DFT results

Crystal	Case	Method	Remark	Result
OH-terminated amorphous SiO₂ (4.1 OH nm⁻²)	reaction O-[C6H15Si]* + Ru(EtCp)2 → O-Ru(EtCp)* + [C6H15Si]EtCp (Ru(EtCp)2 = bis(ethylcyclopentadienyl)ruthenium) at a full inhibitor layer of (tert-butyl)(dimethylamino)dimethylsilane (bound by SiMe2(tBu)(NMe2) + H* → SiC6H15* + C2H7N; 2.1 per nm²), less one molecule per cell,, simulation cell cross-section 1.45 nm²	rev-vdW-DF2//r²SCAN+rVV10	not checked against measurements; from a constrained structure, not a true saddle; one patch of a glass that a learned potential made; the slab has a lower form	transition-state energy (relative to the separated reactants) 4.22 eV; activation barrier (from the adsorbed state) 5.02 eV
bare Mo(110)	reaction Mo(MeCp)(CO)2(NO) → O* + C8H7MoNO2* (Mo(MeCp)(CO)2(NO) = dicarbonyl(methylcyclopentadienyl)(nitrosyl)molybdenum) at a full inhibitor layer of aniline (bound by aniline → C6H6N* + ½ H2; 2.6 per nm²), less one molecule per cell,, 1.54 nm² cell, gas at 10 Pa	transition-state theory on rev-vdW-DF2//r²SCAN+rVV10	not checked against measurements; with estimated vibrations	log10 of the net rate per site in s⁻¹, ignoring competing reactions (150 °C) 4.2; log10 of the net rate per site in s⁻¹, ignoring competing reactions (250 °C) 4.2; log10 of the net rate per site in s⁻¹, ignoring competing reactions (350 °C) 4.1
Cu(111) (clean surface)	bis(2,4-dimethylpentadienyl)ruthenium adsorbed on a full inhibitor layer of butanethiol (bound by BuSH → C4H9S* + ½ H2; 6.1 per nm²), less one molecule per cell,, cell footprint 1.48 nm², gas pressure set to 10 Pa	transition-state theory on rev-vdW-DF2//r²SCAN+rVV10	not checked against measurements; with estimated vibrations	log10 of the equilibrium fractional coverage by the intact molecule, ignoring reactions (250 °C) -10.8
W(110) (clean surface)	reaction [C5H7O2]* + Mo(C6H6)2 → [C5H7O2]Mo(C6H6)* + C6H6 at a full inhibitor layer of acetylacetone (enol) (bound by Hacac → C5H7O2* + ½ H2; 2.7 per nm²), cell footprint 1.48 nm², gas pressure set to 10 Pa	transition-state theory on r²SCAN+rVV10	not checked against measurements; from a constrained structure, not a true saddle; with estimated vibrations	log10 of the prefactor of the reaction from the adsorbed state in s⁻¹ (250 °C) 11.9; log10 of the rate constant of the reaction from the adsorbed state in s⁻¹ (250 °C) -6.8
Cl/NH-terminated β-Si₃N₄(0001) (6.0 Cl nm⁻², 6.0 NH nm⁻²)	reaction Ru(dmbd)(CO)3 → Ru(dmbd)(CO)2* + CO (Ru(dmbd)(CO)3 = tricarbonyl(2,3-dimethylbutadiene)ruthenium), cell footprint 1.50 nm², gas pressure set to 10 Pa	transition-state theory on r²SCAN+rVV10	this method missed its lab check on sticking probabilities	log10 of the net rate per site in s⁻¹, ignoring competing reactions (150 °C) -15.3; log10 of the net rate per site in s⁻¹, ignoring competing reactions (250 °C) -12.4; log10 of the net rate per site in s⁻¹, ignoring competing reactions (350 °C) -10.5; log10 of the net rate per site in s⁻¹, ignoring competing reactions (450 °C) -9.0
OH-terminated amorphous HfO₂ (6.7 OH nm⁻²)	reaction O-[C3H9Si]* + ZnEt2 → O-ZnEt* + [C3H9Si]Et (ZnEt2 = diethylzinc) at a full inhibitor layer of (dimethylamino)trimethylsilane (bound by SiMe3(NMe2) + H* → SiC3H9* + C2H7N; 2.5 per nm²), less one molecule per cell,, cell footprint 1.19 nm², gas pressure set to 10 Pa	transition-state theory on r²SCAN+rVV10	not checked against measurements; one patch of a glass that a learned potential made; with estimated vibrations	log10 of the prefactor of the reaction from the adsorbed state in s⁻¹ (250 °C) 13.2; log10 of the rate constant of the reaction from the adsorbed state in s⁻¹ (250 °C) -6.9
Si(100)-(2×1):OH,H (one pair per dimer, OH confined to one side of the dimer row)	reaction O-H* + MoCl5 → O-MoCl4* + HCl, cell footprint 1.18 nm², gas pressure set to 10 Pa	transition-state theory on r²SCAN+rVV10	this method missed its lab check on sticking probabilities; a lower, reacted state exists; includes a surface proton's move; other bonds change too	log10 of the net rate per site in s⁻¹, ignoring competing reactions (150 °C) 4.2; log10 of the net rate per site in s⁻¹, ignoring competing reactions (250 °C) 4.1; log10 of the net rate per site in s⁻¹, ignoring competing reactions (350 °C) 4.1; log10 of the net rate per site in s⁻¹, ignoring competing reactions (450 °C) 4.1
disordered RuO₂/Ru(0001) with 3.8 OH nm⁻², a stand-in for ruthenium's native oxide	reaction O-H* + AlMe3 → O-AlMe2* + CH4 (AlMe3 = trimethylaluminium), simulation cell cross-section 1.57 nm²	r²SCAN+rVV10	one patch of a glass that a learned potential made; the reference surface relaxed to a lower form	length of the new Al-O bond in the product 1.79 Å
Cu2O(100) with 5.6 bridging OH per nm² (a model of copper's native oxide)	reaction Si(nPr)(OMe)3 → Si(nPr)(OMe)2* + OMe* (with one of the surface's OH pulled off it and onto the Si in the product's settled form, so that the unit has no bond to the surface; Si(nPr)(OMe)3 = trimethoxy(propyl)silane), 1.43 nm² cell, gas at 10 Pa	transition-state theory on HSE06-D3(BJ)//r²SCAN+rVV10	r2SCAN+rVV10 missed its lab check on sticking probabilities; a lower path may exist; with estimated vibrations	log10 of the rate constant of the reaction from the adsorbed state in s⁻¹ (250 °C) -1.6
pristine TiN(100)	reaction Ru(EtCp)(NC4H4) → Ru(EtCp)* + NC4H4* (Ru(EtCp)(NC4H4) = (ethylcyclopentadienyl)(pyrrolyl)ruthenium), simulation cell cross-section 1.16 nm²	rev-vdW-DF2//r²SCAN+rVV10	r2SCAN+rVV10 missed its lab check on barriers; a higher saddle may lie on the way; an approximate top, which may be no true saddle	transition-state energy (relative to the separated reactants) -0.28 eV
Ru(0001) (clean surface)	tetrakis(dimethylamido)hafnium adsorbed on a full inhibitor layer of butyltrihydroxysilane (bound by Si(nBu)(OH)3 → SiC4H11O3* + ½ H2; 5.1 per nm²), less one molecule per cell,, cell footprint 1.57 nm², gas pressure set to 10 Pa	transition-state theory on optB88-vdW//r²SCAN+rVV10	not checked against measurements; the reference layer relaxed to a lower form; with estimated vibrations	log10 of the equilibrium fractional coverage by the intact molecule, ignoring reactions (250 °C) -8.0
hydroxylated hexagonal La2O3(0001), with 10.0 OH per nm²	bis(ethylcyclopentadienyl)ruthenium adsorbed on a full inhibitor layer of aniline (bound by aniline + OH* → C6H6N* + H2O; 3.3 per nm²), less one molecule per cell,, 1.20 nm² cell	transition-state theory on rev-vdW-DF2//r²SCAN+rVV10	not checked against measurements; the slab has a lower form; the surface has many forms, and lower ones may exist; with estimated vibrations	Arrhenius activation energy of molecular desorption (250 °C) 0.68 eV; log10 of the rate constant of molecular desorption in s⁻¹ (150 °C) 10.1; log10 of the rate constant of molecular desorption in s⁻¹ (250 °C) 11.7; log10 of the rate constant of molecular desorption in s⁻¹ (350 °C) 12.7
OH-terminated amorphous Ta₂O₅ (4.7 OH nm⁻²)	reaction O-H* + Mo(MeCp)(CO)2(NO) → O-Mo(CO)2(NO)* + MeCpH (Mo(MeCp)(CO)2(NO) = dicarbonyl(methylcyclopentadienyl)(nitrosyl)molybdenum), cell footprint 1.27 nm², gas pressure set to 10 Pa	transition-state theory on ωB97M-V//r²SCAN+rVV10	r2SCAN+rVV10 missed its lab check on sticking probabilities; an upper limit; one patch of a glass that a learned potential made; the slab has a lower form	log10 of the net rate per site in s⁻¹, ignoring competing reactions (150 °C) -5.7; log10 of the net rate per site in s⁻¹, ignoring competing reactions (250 °C) -3.6; log10 of the net rate per site in s⁻¹, ignoring competing reactions (350 °C) -3.3; log10 of the net rate per site in s⁻¹, ignoring competing reactions (450 °C) -3.1
wurtzite CoO(0001) with 5.7 bridging OH per nm² (a model of native cobalt oxide)	reaction O-[C6H11]* + MoO2Cl2 → O-MoOCl2(O[C6H11])* at a full inhibitor layer of 3-hexyne (bound by hexyne + H* → C6H11*; 2.8 per nm²), less one molecule per cell,, cell footprint 1.40 nm², gas pressure set to 10 Pa	transition-state theory on optB88-vdW//r²SCAN+rVV10	not checked against measurements; an unconfirmed saddle; its electronic state is in doubt; other bonds change too; the product can fall back, so it assumes a further step that takes 1 s; this method nearly closes the oxide's gap; with estimated vibrations	log10 of the net rate per site in s⁻¹, ignoring competing reactions (250 °C) -5.6; log10 of the net rate per site in s⁻¹, ignoring competing reactions (400 °C) -3.0; log10 of the net rate per site in s⁻¹, ignoring competing reactions (550 °C) -3.0